First-principles data

## reconstructed, initially unterminated m-HfO₂(001) with 2 Cl substituting for each O (2.8 per nm²), recoil ejection of HfCl from the surface, outward-normal kick to the whole HfCl group incl. shared ligands, 4 Hf-O, 1 Hf-Cl and 1 Cl-Hf bonds to the surface, Hf 3.39 Å below the highest atom, 1.06 nm² cell, 0 K, one trajectory, 17.78 eV recoil
r²SCAN molecular dynamics results
remark: may be off, as the trajectory didn't conserve energy well
polar emission angle of HfCl₂O on clearing the surface: 20 deg
in-plane centre-of-mass kinetic energy of the HfCl₂O group as it comes free: 0.34 eV
KE_rot + KE_vib of HfCl₂O as it clears the surface: 1.38 eV
instantaneous kinetic energy of the substrate atoms as the HfCl₂O breaks clear: 3.08 eV
greatest atomic displacement in the substrate at the instant the recoiling HfCl₂O escapes: 1.47 Å